Calculated properties

compound & space group & method & remark & result \\
\hline
Ca2TiO4 & I4/mmm & r2SCAN & - & E_form -3.36 eV/atom \\
Li4TiTcO6 (lithium titanium technetium oxide) & C2 & r2SCAN & - & net magnetization 0.00 μB per atom \\
Ti-W-Al compound TiW2Al & Fm-3m & PBE & - & E_form 0.21 eV/atom \\
LiCuAl2Se4 (lithium copper aluminum selenide) & I-4 & DD-RSH-CAM with spin-orbit coupling & - & computed electronic band gap 3.80 eV \\
LiHgIr2Te4 (lithium mercury iridium telluride) & P-3m1 & r2SCAN & - & E_form -0.40 eV/atom \\
GeW3O8 & P3m1 & r2SCAN & - & net magnetization 0.00 μB per atom \\
TlPb2Br5 & I4/mcm & PBE & - & E_form -0.91 eV/atom \\
Li-Co-Al compound Li6CoAl3 & P4/mmm & PBE & - & atomic volume 16.2 Å³ per atom \\
Ca-Au-Al compound CaAu2Al & P63/mmc & r2SCAN & - & ρ 9.18 g/cc; E_compound − E_competing phases 12 meV atom⁻¹; energy of cohesion 3.84 eV/atom; electronic DOS g(E_F) 0.35 per eV per atom \\
ThTi2O6 (thorium titanate) & C2/c & r2SCAN & - & net magnetization 0.00 μB per atom \\
Na2NiSnO4 (sodium nickel tin oxide) & P2/m & r2SCAN & - & atomic volume 11.2 Å³ per atom \\
GdCu3O6 (gadolinium copper oxide) & C2/m & r2SCAN & the magnetic order is undecided & largest atomic magnetic moment 6.85 Bohr magnetons; μ_0M 0.62 T; energy change from FM to the most stable non-FM ordering 0.0 meV per magnetic atom \\
TiTaP & Pnma & PBE & - & atomic volume 15.5 Å³ per atom \\
TiRuAs (titanium ruthenium arsenide) & P-62m & r2SCAN+rVV10 & - & ρ 8.38 g/cc; E_compound − E_competing phases 16 meV atom⁻¹; energy of cohesion 5.68 eV/atom; electronic DOS g(E_F) 0.94 per eV per atom \\
CaCo2O4 & Pmmn & r2SCAN+U & - & E_form -1.88 eV/atom \\
Li2ZnBO2(BO3) & Cmc21 & HSE06 & - & computed electronic band gap 5.08 eV \\